Calculated properties

According to PBE, NiCoIn in P6$_3$/mmc (lattice fixed to that of NiAuIn) has an average distance from each atom to its closest neighbor of 2.714 Å and a mean Co-site bond distance (CN = 11) of 2.881 Å.
According to PBEsol, Ca4Bi2O in I4/mmm (+3% uniaxial strain along [001], other dimensions held) (remark: doubtful) has a direction-averaged optical dielectric constant of 11.78 and a directionally averaged long-wavelength refractive index of 3.432.
According to MACE-MPA-0 (machine-learned potential), Ti$_2$Cr$_2$AlN$_3$ in P6$_3$mc ((0001)-plane biaxial strain: -1.5%) has a cell volume per atom of 10.2 Å³ per atom.
At the PBE level, ScBiO3 in R3c shows a calculated density of 7.103 g/cm3, an average distance from each atom to its closest neighbor of 2.120 Å, a lattice parameter a of 5.783 Å, a unit-cell parameter c of 14.62 Å and a mean Bi-site bond distance (CN = 6) of 2.422 Å.
At the PBEsol level, O3-sodium cobalt oxide (-1.5% [0001] uniaxial strain) shows a strain-induced change in total energy of 1.436 meV per atom and a σ$_{uniaxial}$ (tensile > 0) of -3.022 GPa.
According to RPBE, Mn$_2$Mo in P6$_3$/mmc has an electronic DOS in a window of about ±0.4 eV centered on the Fermi energy of 1.246 states/eV per atom.
At the PBE level, MoSi2-type Hf2Cu in I4/mmm (on the lattice of Hf2Pd) (remark: without LO-TO splitting) shows a highest phonon wavenumber at q = 0 (without LO–TO splitting) of 152 cm^-1.
According to AM05, Na3In2Cl5 in C2/m has a formation energy from the elements of -1.46 eV/atom.